r2SCAN+rVV10 predicts that a Cl atom (in Cl4Mo; bonded to Mo; accepting 2 H bonds from O; one of 2 alike) of the adsorbed product of the step O-H* + MoCl5 → O-MoCl4* + HCl on (101) face of alpha-cristobalite SiO2 carrying 4.9 hydroxyls per square nanometre as single silanols (adsorbed at a surface density of 0.61 × 10¹⁴ per cm²) (remark: the product may have lower forms) has a bond length Cl-Mo of 2.39 Å, a shortest hydrogen-bond length from H to its acceptor (accepted from O) of 2.28 Å and a height above the adsorbate-free surface's top heavy atom of 1.9 Å.

DFT-r2SCAN predicts that a Ga atom (neighbours O at 1.84, 1.91 and 1.96 Å; nearest metal Zn at 2.84 Å; 1.71 Å from the defect) with the most spin in its sphere at an O vacancy (charge +1; the missing O was bonded to 1 In and 2 Ga; nearest metals Ga at 1.7 Å, In at 2.7 Å, Ga at 2.9 Å, Ga at 3.0 Å and Zn at 3.1 Å) in amorphous In-Ga-Zn-O (In:Ga:Zn = 1:2:1) (remark: a learned potential made the glass; this form is never the stable one in HSE06) has a net s spin on the atom (in its PAW sphere) of 0.182 electrons, a net p spin on the atom (in its PAW sphere) of 0.133 electrons and a net d spin on the atom (in its PAW sphere) of -0.002 electrons.

r2SCAN+rVV10//rev-vdW-DF2 predicts that the reaction Cu(acac)2* → Cu(acac)* + acac* on Al-terminated θ-CuAl2(001) precovered with 2.7 C2H5 per nm² (1.83 nm² cell, acac: acetylacetonate) (remark: the same calculation in rev-vdW-DF2 missed its lab check on clean surfaces' barriers; the saddle has no imaginary mode on a rigid slab; the surface itself rearranges) has an energy of the transition state relative to the gas-phase reactant of -4.14 eV.

a mean-field microkinetic model on optB88-vdW//rev-vdW-DF2 (worse than guessing on published processes) gives thermal ALD of Ir on Ir(111) using Ir(Me-amd)(CO)2 and O3 (doses: 10 Pa for 2 s then 100 Pa for 10 s, with 5 s purges, Me-amd: N,N'-dimethylacetamidinate) (remark: this model missed its lab check; the model has no sink for the precursor's carbon, so any that stays limits growth; saturation is unsure, as dense layers rebuild the surface; self-limited growth) a net Ir growth per cycle (200 °C) of 3.8 atoms/nm².